MgSn$_2$Se$_2$Te (Fmm2, No. 42) / DFT (PBEsol) / calculated E$_{gap}$ 0.16 eV
C16H4Cl4N4 (P-1), +0.5% biaxial strain in the (001) plane / HSE06+D3(BJ) / calculated E$_{gap}$ 2.34 eV
LaNiCuSi$_2$ (P4/nmm, No. 129) / r2SCAN meta-GGA / calculated E$_{gap}$ 0.00 eV
Pb3Mg3SSe5 (P3m1), +4.5% shear strain between [0001] and [1-100] / HSE06 hybrid DFT / calculated E$_{gap}$ 0.91 eV
KVHFCl2 (Pmmm) / DFT (PBEsol) / calculated E$_{gap}$ 0.00 eV
Cu$_4$MnSi$_2$S$_7$ (C2, No. 5) / GW (G0W0@r²SCAN) / calculated E$_{gap}$ 2.12 eV
CdTiN$_2$ (I4$_1$/amd, No. 141), lattice fixed to that of CdHfN$_2$ / HSE06 hybrid DFT / calculated E$_{gap}$ 1.13 eV
LuFeSi (P-62m) / DFT (PBEsol) / calculated E$_{gap}$ 0.00 eV
TiTa (Pmmn, No. 59) / MS1 / calculated E$_{gap}$ 0.00 eV
KMnAs (P4/nmm, No. 129), pressure: 4.5 GPa / PBEsol+DMFT / calculated E$_{gap}$ 0.00 eV
Y$_4$Pt$_3$Ga (Pmm2, No. 25), +1% (001) biaxial strain / r2SCAN meta-GGA / calculated E$_{gap}$ 0.00 eV
CrV$_2$MoN$_4$ (P$\bar{3}$m1, No. 164), -1% (0001) biaxial strain / SCAN+rVV10 / calculated E$_{gap}$ 0.00 eV
cupric molybdate (Cmcm, No. 63), +1.6% strain applied along the [100] axis / HLE16 / calculated E$_{gap}$ 0.31 eV
ordered BaMg$_{0.5}$Zn$_{0.5}$As$_2$ (I$\bar{4}$m2, No. 119) / DFT (PBEsol) / calculated E$_{gap}$ 0.00 eV
Ba$_5$Sb$_2$OS (P4/mmm, No. 123) / HSE06 hybrid DFT / calculated E$_{gap}$ 1.17 eV
AgAuSnO$_2$ (C2/c, No. 15) / PBE0 / calculated E$_{gap}$ 2.13 eV